DFT results

Q: What does DFT (PBEsol) give for α′-Ag3In in Pm-3m (remark: without LO-TO splitting)?
A: The top optical phonon is 158 cm-1.

Task: estimate the DFT (PBE) result for AgCuS (silver copper sulfide) in Cmcm (-2.4% biaxial strain in the (010) plane).
Answer: lowest optical phonon at the zone centre (negative if imaginary) 38.59 cm⁻¹

Q: What does DFT (PBE) give for a sheet of Hf1 S2 Se2 V1?
A: The mean distance to the nearest neighbour is 2.479 Å, the height between the outermost atoms is 3.171 Å, the lattice constant a is 3.514 Å, the lattice constant b is 6.114 Å and the mean distance from the V site to its 6 nearest neighbours is 2.501 Å.

Task: estimate the DFT (PBEsol) result for Ba3P (barium phosphide) in P63/mcm.
Answer: volume 53.9 Å³/atom

Task: estimate the PET-OMat-S (machine-learned potential) result for TlBiCr2O6 (thallium bismuth chromium oxide) in Pmm2 (remark: without LO-TO splitting).
Answer: top optical phonon 618 cm-1

Q: What does DFT (PBE) give for FeCoS2 (iron cobalt sulfide) in Imm2 (remark: doubtful: it includes the strain energy of another functional's geometry)?
A: The energy of formation is -0.26 eV/atom.

Task: estimate the MS2 result for TaV2MoS6 (tantalum vanadium molybdenum sulfide) in R3 (remark: not the ground state; doubtful).
Answer: density of states within about 0.2 eV of the Fermi level 0.436 states/eV per atom, spin polarisation near the Fermi level 65.05 % and largest spin moment on one atom 1.784 μB

Task: estimate the DFT (r2SCAN) result for N2 O1 Ti2 in Cmc21 (-1% biaxial strain in the (100) plane).
Answer: calculated band gap 2.46 eV

Q: What does hybrid DFT (HSE06) give for Ge3 Si1 in P-6m2?
A: The calculated band gap is 0.56 eV.

Q: What does DFT (PBEsol) give for intermetallic Cu2IrGa in Fm-3m?
A: The calculated band gap is 0.00 eV.

Q: What does DFT (PBE) give for LaPd2Ge2 (lanthanum palladium germanide) in I4/mmm?
A: The lattice constant a is 4.411 Å, the lattice constant c is 10.19 Å, the density is 8.324 g/cm³, the mean distance to the nearest neighbour is 2.707 Å, the shortest distance from La to its first shell of neighbours is 3.366 Å and the longest distance from La to its first shell of neighbours is 3.370 Å.
Measurements on it find a = 4.338, c = 10.063 Å (CeAl2Ga2 type).

Task: estimate the DFT-LDA result for VSnSe4 (vanadium tin selenide) in P-3m1 (no spin).
Answer: density of states within about 0.4 eV of the Fermi level 0.606 states/eV per atom and energy relative to the ferromagnetic start 62.14 meV per V atom

Q: What does HSE06@PBE give for B2 Ge1 O6 Pb1 in R-3 (+1.5% biaxial strain in the (0001) plane)?
A: The calculated smallest direct gap is 5.570 eV.

Task: estimate the DFT (PBE) result for Sr2HfTiO6 (strontium hafnium titanium oxide) in Amm2 (-0.75% biaxial strain in the (001) plane) (remark: doubtful).
Answer: hole mass (harmonic mean over directions) 1.301 m_e

Task: estimate the DFT (PBE) result for Mg1 Mn1 O1 S1 in Cm.
Answer: density 3.326 g/cm³, mean distance to the nearest neighbour 2.105 Å, lattice constant a 6.197 Å, lattice constant b 3.552 Å, lattice constant c 5.776 Å and β of the conventional cell 91.22 °

Task: estimate the rev-vdW-DF2 result for ScZnInO4 (scandium zinc indium oxide) in R3m (+0.5% biaxial strain in the (0001) plane).
Answer: energy relative to the unstrained cell 0.641 meV/atom and mean in-plane stress, positive in tension 1.505 GPa

Q: What does mBJ give for AlBiO4 (aluminum bismuth oxide) in P3221?
A: The mean electron mass is 0.82 m_e.

Q: What does PBE+D3(BJ) give for Hf1 S3 Se1 Zr1 in P3m1 (remark: without LO-TO splitting)?
A: The top optical phonon is 331 cm-1.

Task: estimate the MACE-MPA-0 (machine-learned potential) result for Ge1 In2 O6 Zn1 in I4/m.
Answer: lowest optical phonon at the zone centre (negative if imaginary) -274.7 cm⁻¹

Task: estimate the DFT (PBEsol) result for MnCoPb in F-43m.
Answer: volume 18.1 Å³/atom

Task: estimate the r2SCAN+rVV10 result for Mo1 S2 Se2 V1 in P3m1 (+2.4% biaxial strain in the (0001) plane) (remark: doubtful: the average over energy may be far from the value at the Fermi level itself, and can even change the other way).
Answer: density of states within about 0.2 eV of the Fermi level 0.162 states/eV per atom and spin polarisation near the Fermi level -20.43 %

Q: What does PBE0 give for Al2 B1 In1 N4 in Pmm2?
A: The calculated band gap is 2.60 eV.

Task: estimate the DFT (PBEsol) result for ScCdGe (scandium cadmium germanide) in P63mc (on the lattice of ScAuGe).
Answer: density of states within about 0.2 eV of the Fermi level 0.533 states/eV per atom

Q: What does DFT (r2SCAN) give for CsRbClI in P4mm (-3.6% biaxial strain in the (001) plane)?
A: The mean electron mass is 0.39 m_e.